Simulation summary

With MS-PBEl, we obtain for ordered Ba0.5Ca0.5N2 in C2 (-1% equibiaxial strain in (001)) a density of states within about 0.2 eV of the Fermi energy of 0.478 states/eV per atom.
With MS-B86bl, we obtain for HfP2V3 in I4mm (+0.75% equibiaxial strain in (110)) a density of states within about 0.2 eV of the Fermi energy of 0.723 states/eV per atom, a strain energy per atom of 2.039 meV atom⁻¹ and an average in-plane stress (tensile positive) of 3.308 GPa.
Calculations on CoPb2 in I4/mcm with PBEsol yield a density of states within about 0.2 eV of the Fermi energy of 0.766 states/eV per atom, a Hill shear modulus of 36.66 GPa, a modulus of elasticity (Hill average) of 96.72 GPa, an elastic tensor component C11 of 160.4 GPa, an elastic tensor component C12 of 50.97 GPa and an elastic tensor component C13 of 57.97 GPa.
With r2SCAN, we obtain for AgCu4Nb in F-43m (constrained to the NbRuCu4 lattice) a density of states within about 0.2 eV of the Fermi energy of 0.429 states/eV per atom.
Calculations on Ba2AgCu2 in R-3m with PBEsol (remark: doubtful) yield a density of states within about 0.2 eV of the Fermi energy of 0.704 states/eV per atom.
With SOGGA11, we obtain for IrNi3Ti2 in R-3m a density of states within about 0.2 eV of the Fermi energy of 1.369 states/eV per atom.
Calculations on BaHfP2 in R-3m with OFR2 yield a density of states within about 0.2 eV of the Fermi energy of 0.156 states/eV per atom and a mean Fermi velocity ⟨v_F⟩ of 5.202 10⁵ m/s.
Calculations on HfSTe in P63mc with rev-vdW-DF2 yield a density of states within about 0.2 eV of the Fermi energy of 0.198 states/eV per atom.
With PBEsol+SOC, we obtain for CuFeS in P4/nmm a density of states within about 0.2 eV of the Fermi energy of 0.418 states/eV per atom.
With rMS-RPBEl, we obtain for CdCu2Zr in Fm-3m a density of states within about 0.2 eV of the Fermi energy of 0.358 states/eV per atom and a mean Fermi velocity ⟨v_F⟩ of 5.630 10⁵ m/s.
Calculations on AlMoNi2 in P4/mmm (constrained to the MoRu2Al lattice) with vdW-DF-C09 yield a density of states within about 0.2 eV of the Fermi energy of 1.102 states/eV per atom and a mean Fermi velocity ⟨v_F⟩ of 3.099 10⁵ m/s.
With HSE06, we obtain for Zr3AgZn2 in P4/mmm (-1.6% biaxial strain in the (001) plane) a density of states within about 0.2 eV of the Fermi energy of 0.468 states/eV per atom, a strain energy per atom of 2.568 meV atom⁻¹ and an average in-plane stress (tensile positive) of -1.509 GPa.
With r²SCAN+SOC, we obtain for LuPd2Sn in Fm-3m (+1.5% shear strain between [001] and [110]) a density of states within about 0.2 eV of the Fermi energy of 0.410 states/eV per atom, a mean Fermi velocity ⟨v_F⟩ of 6.016 10⁵ m/s, a strain energy per atom of 0.497 meV atom⁻¹ and a τ_shear of 0.601 GPa.
Calculations on Cu2HgPbS4 in I-42m with PBEsol yield a density of states within about 0.2 eV of the Fermi energy of 0.295 states/eV per atom.
Calculations on C3NbTaTi in Imm2 with PBEsol yield a density of states within about 0.2 eV of the Fermi energy of 0.315 states/eV per atom, a Hill shear modulus of 219.3 GPa, a modulus of elasticity (Hill average) of 532.7 GPa, a direction-averaged ω_p of 6.360 eV, a product of resistivity and electron mean free path, averaged over directions of 8.948 10⁻¹⁶ Ω m² and a ν_VRH of 0.215.
Calculations on AgBaCuSr in F-43m (constrained to the BaSrPdAg lattice) with r2SCAN yield a density of states within about 0.2 eV of the Fermi energy of 0.735 states/eV per atom, a mean Fermi velocity ⟨v_F⟩ of 4.944 10⁵ m/s, a direction-averaged ω_p of 4.371 eV and a product of resistivity and electron mean free path, averaged over directions of 13.99 10⁻¹⁶ Ω m².
Calculations on HfNi5 in Cmmm (constrained to the HfPd5 lattice) with PBEsol yield a density of states within about 0.2 eV of the Fermi energy of 1.439 states/eV per atom, a degree of spin polarisation around E_F of -24.15 % and a maximum spin magnetic moment on a single atom of 0.120 Bohr magnetons.
Calculations on Co3NiRu4 in Im-3m with mBEEF yield a density of states within about 0.2 eV of the Fermi energy of 1.027 states/eV per atom, a degree of spin polarisation around E_F of 24.67 % and a maximum spin magnetic moment on a single atom of 1.941 Bohr magnetons.
Calculations on Ir2Si in Fm-3m with vdW-DF3-opt1 yield a density of states within about 0.2 eV of the Fermi energy of 0.824 states/eV per atom, a mean Fermi velocity ⟨v_F⟩ of 6.539 10⁵ m/s, a Hill shear modulus of 68.49 GPa, a modulus of elasticity (Hill average) of 189.2 GPa, an elastic tensor component C11 of 453.8 GPa and an elastic tensor component C12 of 170.5 GPa.
Calculations on Au3Pt in C2/m with LDA yield a density of states within about 0.2 eV of the Fermi energy of 0.403 states/eV per atom and a mean Fermi velocity ⟨v_F⟩ of 7.545 10⁵ m/s.
Calculations on CoMoN2 in P63mc with AM05 yield a density of states within about 0.2 eV of the Fermi energy of 0.679 states/eV per atom, a degree of spin polarisation around E_F of -41.82 % and a maximum spin magnetic moment on a single atom of 0.710 Bohr magnetons.
Calculations on CdMg2N2 in I4/mmm with r2SCAN yield a density of states within about 0.2 eV of the Fermi energy of 0.143 states/eV per atom.
With r²SCAN+SOC, we obtain for L12 CrNi3 in Pm-3m a density of states within about 0.2 eV of the Fermi energy of 1.079 states/eV per atom, a maximum spin magnetic moment on a single atom of 2.801 Bohr magnetons and a largest absolute orbital contribution to an atom's magnetic moment of 0.026 Bohr magnetons.
Calculations on Co4ScZn in F-43m (ε_[111] = +4.5%, uniaxial) with LDA yield a density of states within about 0.2 eV of the Fermi energy of 1.374 states/eV per atom, a degree of spin polarisation around E_F of -62.84 % and a maximum spin magnetic moment on a single atom of 1.222 Bohr magnetons.